DFT results

crystal & symmetry & case & theory & remark & result \\
\hline
FeNb$_8$(010) surface & No. 69 & 9.7 Å film & HSEsol & - & calculated energy band gap 0.00 eV \\
Zr$_3$HfO & No. 166 & sulfur on the oxygen site (S$_\text{O}$), 1 in 7 & HSE06 & doubtful: it includes the strain energy of another functional's geometry & substitution energy 2.24 eV \\
TiInF$_5$(010) surface & No. 44 & 4.5 Å film & HSE12 & doubtful: it includes the strain energy of another functional's geometry & specific surface energy 0.13 J m-2 \\
MoMg$_3$N$_4$ & No. 31 & phosphorus on the nitrogen site (P$_\text{N}$) (site 3 of 3), 1 in 16 & r2SCAN & - & lattice parameter a 6.822 Å; lattice parameter b 5.898 Å; unit cell dimension c 5.280 Å; ⟨d⟩ from the doped site to its 4 NNs 2.391 Å; relative change in volume per atom 4.129 % \\
RuNaO$_2$ & No. 58 & - & r2SCAN & - & density of states N(E) averaged over approximately E$_F$ ± 0.4 eV 0.503 states/eV per atom \\
Mo10Si5P & C2 & neutral Si vacancy (next to 8 Mo and 2 P), 32-atom cell & HSE06 & - & density of states N(E) averaged over approximately E$_F$ ± 0.4 eV 0.497 states/eV per atom \\
Al$_2$Ga$_5$As$_7$ & No. 119 & neutral arsenic vacancy (V$_\text{As}$) (site 1 of 4), 28-atom cell & vdW-DF2 & - & calculated electronic gap between occupied and empty levels 0.000 eV \\
Al$_4$NiSc(110) surface & No. 11 & 7.6 Å film & MACE-MPA-0 (machine-learned potential) & - & specific surface energy 1.53 J m-2 \\